Formula, Space group, Case, Theory, Remark, Result
CsCl-type LaIn, "Pm-3m, no. 221", -, vdW-DF, -, average volume per atom 33 Å³ per atom
La3MnBr3, "Pm-3m, no. 221", spins alternating (001) planes, GGA-PBE, -, average volume per atom 32 Å³ per atom
WGeTi, "C2/m, no. 12", -, GGA-PBEsol, -, DOS near EF (about ±0.2 eV) 0.405 states/eV per atom
TlGaS2, -, 2D sheet, LDA, doubtful, EA 5.4 eV